Calculations on KTbTe4 in P4/nbm with r²SCAN yield a mass density of 5.68 g/cm³ and a ΔE vs. competing phases of 5 meV/atom.
Calculations on BiGa2P in I-42d with r²SCAN yield a mass density of 6.22 g/cm³, a ΔE vs. competing phases of 60 meV/atom and a cohesive energy of 3.05 eV per atom.
With r2SCAN+rVV10, we obtain for Pr4O8PCl in Pmn21 a mass density of 5.67 g/cm³ and a ΔE vs. competing phases of 11 meV/atom.
Calculations on HgMgTe2 in I-42d with r²SCAN yield a mass density of 5.76 g/cm³, a ΔE vs. competing phases of 14 meV/atom and a cohesive energy of 2.29 eV per atom.
With r²SCAN, we obtain for GaMnCuSe3 in Cm a mass density of 5.15 g/cm³, a ΔE vs. competing phases of 22 meV/atom and a cohesive energy of 3.60 eV per atom.
With r²SCAN, we obtain for Ga2RhLa in Cmcm a mass density of 7.88 g/cm³, a ΔE vs. competing phases of 56 meV/atom, a cohesive energy of 4.58 eV per atom and a DOS at E_F of 0.51 per eV per atom.
With r²SCAN, we obtain for Fe3AlSi2 in P-3m1 a mass density of 6.62 g/cm³, a ΔE vs. competing phases of 7 meV/atom, a cohesive energy of 4.77 eV per atom and a DOS at E_F of 0.50 per eV per atom.
Calculations on HgAg2GeSeS3 in Pmn21 with r²SCAN yield a mass density of 5.76 g/cm³, a ΔE vs. competing phases of 7 meV/atom and a cohesive energy of 2.95 eV per atom.
Calculations on W2HfO8 in C2/c with r²SCAN yield a mass density of 7.96 g/cm³, a ΔE vs. competing phases of 32 meV/atom and a cohesive energy of 6.78 eV per atom.
With r2SCAN+rVV10, we obtain for CsCl-type AuSc a mass density of 10.49 g/cm³, a ΔE vs. competing phases of -53 meV/atom, a cohesive energy of 4.83 eV per atom and a DOS at E_F of 0.58 per eV per atom.
With vdW-DF-cx, we obtain for InGeTe3 in R-3 a mass density of 6.12 g/cm³ and a ΔE vs. competing phases of 6 meV/atom.
Calculations on BaMgO2 in P3121 with r²SCAN yield a mass density of 4.74 g/cm³, a ΔE vs. competing phases of 55 meV/atom and a cohesive energy of 5.17 eV per atom.
Calculations on GaCd2AgO4 in I-42m with r²SCAN yield a mass density of 6.52 g/cm³, a ΔE vs. competing phases of 80 meV/atom and a DOS at E_F of 0.01 per eV per atom.
With r2SCAN+rVV10, we obtain for ZnFe2 in I4/mmm a mass density of 8.03 g/cm³, a ΔE vs. competing phases of 59 meV/atom, a cohesive energy of 3.80 eV per atom and a DOS at E_F of 0.60 per eV per atom.
Calculations on Rh3HfB in Pm-3m with r²SCAN yield a mass density of 12.03 g/cm³, a ΔE vs. competing phases of 43 meV/atom, a cohesive energy of 6.59 eV per atom and a DOS at E_F of 0.02 per eV per atom.
With PBEsol, we obtain for La5Sn2Bi2 in Cmce a mass density of 7.61 g/cm³, a ΔE vs. competing phases of -18 meV/atom and a DOS at E_F of 1.09 per eV per atom.